Simulation summary

Compound & Space group & Case & Theory & avg. NN distance rNN [Å] & Slab thickness d between the centres of the outermost atoms [Å] & Shortest nearest-neighbor distance [Å] \\
\hline
Hf3Zr2 (001) surface & C2/m & 21.7 Å film & DFT-PBE & 3.105 & 21.03 & 2.988 \\